First-principles data

formula; symmetry; case; theory; result
SrCaPt3Zn; R3m; ε_[1-100] = -0.75%, uniaxial; BEEF-vdW; atomic volume 20.0 A^3/atom
Al5N2As2Sb; R3m; -; PET-OMAD-S (machine-learned potential); "C44 33.52 GPa; Poisson's ratio ν_H in the Hill approximation 0.331; longitudinal acoustic velocity (polycrystalline average) 5.388 km s⁻¹; transverse elastic wave velocity in the polycrystal 2.706 km s⁻¹; Debye temperature (elastic) 343.9 K"